Calculated properties

According to DFT (r2SCAN), PdBaSi₃ (I4mm) has a magnetization M of 0.00 μB/atom.
At the DFT (r2SCAN) level, cubic SnNb₃ (remark: the magnetic order is undecided) shows a magnetization M of 0.13 μB/atom.
At the DFT (PBEsol) level, Ni₃Hf₃Sb₄ (I4̄3d) shows a magnetization M of 0.00 μB/atom.
At the HSE06+D3 level, orthorhombic Ca₂Si (Pnma) shows a magnetization M of 0.00 μB/atom.
According to r2SCAN+rVV10, La4SnBi2 (I-42d) has a magnetization M of 0.26 μB/atom.
At the OFR2 level, RuMn₂V₃ (P4/mmm) shows a magnetization M of 0.00 μB/atom.
According to DFT (r2SCAN), GaPt₁₂Mn₃ (Im3̄m) has a magnetization M of 0.87 μB/atom.
According to DFT (r2SCAN), half-Heusler CuMgSb has a magnetization M of 0.00 μB/atom.
According to hybrid DFT (HSE06), Cd3Te2S (Cc) has a magnetization M of 0.00 μB/atom.
According to DFT (r2SCAN), Zr4CoAg (P4/mmm) (remark: the magnetic order is undecided) has a magnetization M of 0.00 μB/atom.
At the DFT (r2SCAN) level, Mo3Ir (Pm-3n) shows a magnetization M of 0.00 μB/atom.
According to r2SCAN+rVV10, Sn₂ZnHgAs₄ (I4̄) has a magnetization M of 0.00 μB/atom.